Relaxed structures from a DFT study of ZnEt2 adsorbed on fluorinated wurtzite ZnO(0001), with 5.6 bridging F per nm²

They can include metastable forms and reference structures, such as a clean host or a free molecule. Learned potentials proposed many of the starting structures, and made any amorphous part.

A slab (C4F6H16O48Zn49), relaxed in r2SCAN+rVV10 with the first 54 atoms held:
123
Lattice="11.174 0 0 -5.587 9.677 0 0 0 35" pbc="T T F"
H 0.863 1.576 5
H 6.45 1.576 5
H 0.863 4.802 5
H 6.45 4.801 5
H 0.863 8.027 5
H 6.45 8.027 5
O 0.86 1.577 5.964
O 6.447 1.577 5.964
O 3.672 3.197 5.997
O 9.259 3.197 5.997
O 0.86 4.803 5.964
O 6.447 4.803 5.964
O -1.915 6.423 5.997
O 3.672 6.423 5.997
O 0.86 8.028 5.964
O 6.447 8.029 5.964
O -1.915 9.648 5.997
O 3.672 9.649 5.997
Zn 4.475 1.585 6.592
Zn 10.062 1.585 6.592
Zn 1.898 3.19 6.626
Zn 7.486 3.19 6.626
Zn -1.112 4.81 6.592
Zn 4.475 4.81 6.592
Zn -3.688 6.416 6.626
Zn 1.899 6.416 6.626
Zn -1.112 8.036 6.592
Zn 4.475 8.036 6.592
Zn -3.688 9.642 6.626
Zn 1.898 9.642 6.626
O 4.606 1.587 8.586
O 10.193 1.587 8.586
O 1.752 3.179 8.559
O 7.339 3.179 8.559
O -0.981 4.812 8.586
O 4.606 4.812 8.586
O 1.752 6.405 8.559
O 7.339 6.405 8.559
O -0.981 8.038 8.586
O 4.606 8.038 8.586
O -3.836 9.63 8.559
O 1.752 9.63 8.559
Zn 3.638 3.2 9.166
Zn 9.225 3.2 9.166
Zn -1.949 6.425 9.166
Zn 3.638 6.425 9.166
Zn -1.949 9.651 9.166
Zn 3.638 9.651 9.166
Zn 0.864 1.565 9.272
Zn 6.451 1.565 9.272
Zn 0.864 4.791 9.272
Zn 6.451 4.79 9.272
Zn 0.864 8.016 9.272
Zn 6.451 8.016 9.272
O 9.171 3.218 11.116
O -1.965 6.444 11.119
O 3.645 6.371 11.139
O 3.589 9.661 11.138
O 0.826 1.604 11.217
O 3.625 3.179 11.153
O 0.884 4.785 11.206
O 6.481 4.826 11.221
O 0.87 7.989 11.246
O 6.444 8.057 11.196
O -1.985 9.651 11.162
O 6.452 1.556 11.251
Zn -1.027 4.816 11.707
Zn 4.546 8.032 11.677
Zn 4.553 1.577 11.794
Zn 10.103 1.621 11.759
Zn 4.601 4.765 11.79
Zn -1.042 8.031 11.78
Zn 1.794 3.182 11.912
Zn 7.375 3.203 11.909
Zn 1.824 6.365 11.884
Zn 7.392 6.463 11.874
Zn 1.782 9.606 11.908
Zn -3.84 9.671 11.873
O -0.998 4.857 13.617
O 4.483 8.034 13.607
O 9.961 1.681 13.695
O 1.674 0.061 13.84
O 4.563 1.543 13.782
O 4.697 4.692 13.753
O -3.754 6.643 13.809
O -1.051 8.067 13.75
O 1.809 3.171 13.876
O 7.326 3.201 13.877
O 1.926 6.295 13.871
O 1.77 9.506 13.941
Zn 3.833 6.351 14.283
Zn -2.05 9.617 14.29
Zn 3.701 9.657 14.304
Zn 6.474 1.543 14.361
Zn 0.794 7.829 14.364
Zn 0.608 1.645 14.49
Zn 3.666 3.207 14.464
Zn -1.945 3.368 14.494
Zn 0.74 4.759 14.501
Zn 6.566 4.987 14.508
Zn -1.887 6.372 14.474
Zn 6.255 8.112 14.482
F 5.398 6.464 15.632
F 5.278 9.649 15.631
F -0.186 3.201 15.666
F 8.32 4.918 15.665
F -0.067 6.483 15.657
H -2.352 8.495 16.09
H 2.478 5.086 16.167
F 6.011 1.326 16.254
Zn 4.056 1.494 16.268
H 4.771 4.141 16.484
C 3.903 3.503 16.679
C -2.402 9.418 16.691
H -3.47 9.597 16.846
C 2.656 4.349 16.964
H 1.747 3.751 17.053
H 4.199 3.04 17.643
H 2.77 4.937 17.878
H -0.624 8.893 17.858
C -1.685 9.087 18.017
H -2.122 8.2 18.482
H 3.819 0.228 18.738

A slab (C4F6H16O48Zn49), relaxed in r2SCAN+rVV10 with the first 54 atoms held:
123
Lattice="11.174 0 0 -5.587 9.677 0 0 0 35" pbc="T T F"
H 0.863 1.576 5
H 6.45 1.576 5
H 0.863 4.802 5
H 6.45 4.801 5
H 0.863 8.027 5
H 6.45 8.027 5
O 0.86 1.577 5.964
O 6.447 1.577 5.964
O 3.672 3.197 5.997
O 9.259 3.197 5.997
O 0.86 4.803 5.964
O 6.447 4.803 5.964
O -1.915 6.423 5.997
O 3.672 6.423 5.997
O 0.86 8.028 5.964
O 6.447 8.029 5.964
O -1.915 9.648 5.997
O 3.672 9.649 5.997
Zn 4.475 1.585 6.592
Zn 10.062 1.585 6.592
Zn 1.898 3.19 6.626
Zn 7.486 3.19 6.626
Zn -1.112 4.81 6.592
Zn 4.475 4.81 6.592
Zn -3.688 6.416 6.626
Zn 1.899 6.416 6.626
Zn -1.112 8.036 6.592
Zn 4.475 8.036 6.592
Zn -3.688 9.642 6.626
Zn 1.898 9.642 6.626
O 4.606 1.587 8.586
O 10.193 1.587 8.586
O 1.752 3.179 8.559
O 7.339 3.179 8.559
O -0.981 4.812 8.586
O 4.606 4.812 8.586
O 1.752 6.405 8.559
O 7.339 6.405 8.559
O -0.981 8.038 8.586
O 4.606 8.038 8.586
O -3.836 9.63 8.559
O 1.752 9.63 8.559
Zn 3.638 3.2 9.166
Zn 9.225 3.2 9.166
Zn -1.949 6.425 9.166
Zn 3.638 6.425 9.166
Zn -1.949 9.651 9.166
Zn 3.638 9.651 9.166
Zn 0.864 1.565 9.272
Zn 6.451 1.565 9.272
Zn 0.864 4.791 9.272
Zn 6.451 4.79 9.272
Zn 0.864 8.016 9.272
Zn 6.451 8.016 9.272
O 3.599 3.193 11.126
O 9.171 3.194 11.128
O -2 6.413 11.13
O 3.587 6.418 11.129
O -1.997 9.64 11.132
O 3.591 9.647 11.131
O 0.88 1.565 11.229
O 6.47 1.573 11.226
O 0.887 4.803 11.23
O 6.467 4.805 11.225
O 0.883 8.034 11.231
O 6.47 8.023 11.23
Zn 4.56 1.578 11.691
Zn 10.14 1.587 11.694
Zn -1.03 4.802 11.692
Zn 4.559 4.809 11.701
Zn -1.032 8.024 11.691
Zn 4.556 8.031 11.69
Zn 1.791 3.18 11.921
Zn 7.362 3.192 11.943
Zn 1.784 6.423 11.941
Zn -3.802 9.631 11.946
Zn 1.788 9.647 11.947
Zn 7.368 6.409 11.954
O 4.535 1.57 13.623
O 10.118 1.601 13.629
O -1.03 4.788 13.625
O 4.531 4.813 13.632
O -1.054 8.001 13.625
O 4.522 8.034 13.621
O 1.816 3.163 13.914
O 7.368 3.191 13.93
O 1.791 6.441 13.951
O 7.386 6.415 13.951
O -3.776 9.624 13.953
O 1.814 9.656 13.952
Zn 3.72 3.191 14.31
Zn 9.279 3.202 14.316
Zn -1.881 6.389 14.317
Zn 3.714 6.419 14.323
Zn -1.861 9.628 14.294
Zn 3.724 9.655 14.307
Zn 0.71 1.56 14.504
Zn 6.288 1.587 14.538
Zn 0.751 4.787 14.477
Zn 6.276 8.019 14.535
Zn 0.698 8.053 14.513
Zn 6.282 4.803 14.582
F 5.27 3.193 15.645
F 5.303 6.435 15.648
F -0.268 9.615 15.631
F 5.309 9.658 15.632
F -0.207 3.198 15.651
F -0.35 6.366 15.692
H 8.249 4.705 15.992
H 2.092 5.54 16.34
H 8.802 2.214 16.53
H 2.155 3.78 16.612
H 7.117 2.635 16.935
C 8.51 4.35 17.012
C 2.171 4.757 17.112
C 8.166 2.857 17.157
Zn -0.759 4.701 17.372
H 3.169 4.87 17.55
H 7.861 4.94 17.667
C 1.029 4.884 18.129
H 8.354 2.519 18.179
H 1.101 5.856 18.628
H 1.171 4.135 18.915

A slab (F6H6O48Zn48), relaxed in r2SCAN+rVV10 with the first 54 atoms held:
108
Lattice="11.174 0 0 -5.587 9.677 0 0 0 28" pbc="T T F"
H 0.863 1.576 5
H 6.45 1.576 5
H 0.863 4.802 5
H 6.45 4.801 5
H 0.863 8.027 5
H 6.45 8.027 5
O 0.86 1.577 5.964
O 6.447 1.577 5.964
O 3.672 3.197 5.997
O 9.259 3.197 5.997
O 0.86 4.803 5.964
O 6.447 4.803 5.964
O -1.915 6.423 5.997
O 3.672 6.423 5.997
O 0.86 8.028 5.964
O 6.447 8.029 5.964
O -1.915 9.648 5.997
O 3.672 9.649 5.997
Zn 4.475 1.585 6.592
Zn 10.062 1.585 6.592
Zn 1.898 3.19 6.626
Zn 7.486 3.19 6.626
Zn -1.112 4.81 6.592
Zn 4.475 4.81 6.592
Zn -3.688 6.416 6.626
Zn 1.899 6.416 6.626
Zn -1.112 8.036 6.592
Zn 4.475 8.036 6.592
Zn -3.688 9.642 6.626
Zn 1.898 9.642 6.626
O 4.606 1.587 8.586
O 10.193 1.587 8.586
O 1.752 3.179 8.559
O 7.339 3.179 8.559
O -0.981 4.812 8.586
O 4.606 4.812 8.586
O 1.752 6.405 8.559
O 7.339 6.405 8.559
O -0.981 8.038 8.586
O 4.606 8.038 8.586
O -3.836 9.63 8.559
O 1.752 9.63 8.559
Zn 3.638 3.2 9.166
Zn 9.225 3.2 9.166
Zn -1.949 6.425 9.166
Zn 3.638 6.425 9.166
Zn -1.949 9.651 9.166
Zn 3.638 9.651 9.166
Zn 0.864 1.565 9.272
Zn 6.451 1.565 9.272
Zn 0.864 4.791 9.272
Zn 6.451 4.79 9.272
Zn 0.864 8.016 9.272
Zn 6.451 8.016 9.272
O 9.154 3.202 11.124
O -1.978 6.43 11.108
O 3.625 6.395 11.143
O -1.991 9.633 11.146
O 3.606 9.658 11.131
O 6.473 1.548 11.234
O 0.838 1.564 11.227
O 3.604 3.213 11.166
O 0.867 4.821 11.207
O 6.496 4.803 11.229
O 0.872 7.988 11.233
O 6.47 8.071 11.207
Zn 4.564 1.563 11.672
Zn -1.05 4.81 11.712
Zn 4.617 4.821 11.75
Zn 4.568 8.038 11.681
Zn 10.106 1.616 11.763
Zn -1.037 8.009 11.765
Zn 1.721 3.192 11.856
Zn 1.81 6.391 11.948
Zn 7.393 6.458 11.884
Zn 1.798 9.589 11.894
Zn 7.369 3.176 11.971
Zn -3.803 9.66 11.965
O 4.54 1.611 13.64
O -1.042 4.817 13.615
O 4.543 8.036 13.608
O 9.999 1.676 13.698
O 4.7 4.744 13.743
O -1.067 8 13.704
O 1.743 3.199 13.849
O -3.772 6.605 13.819
O 1.909 6.337 13.934
O 1.823 9.492 13.897
O 1.815 0.069 13.962
O 7.264 3.094 13.956
Zn 3.615 3.222 13.968
Zn 3.816 6.395 14.33
Zn -1.86 9.644 14.331
Zn 3.728 9.65 14.284
Zn 6.357 1.412 14.359
Zn 0.627 1.63 14.544
Zn 9.21 3.328 14.51
Zn 0.694 4.801 14.528
Zn -1.906 6.352 14.471
Zn 0.732 7.914 14.504
Zn 6.304 8.111 14.508
Zn 6.554 4.957 14.55
F 5.343 0.117 15.626
F 5.388 6.453 15.642
F 5.305 9.65 15.623
F -0.165 3.208 15.67
F 8.294 4.86 15.664
F -0.121 6.43 15.659
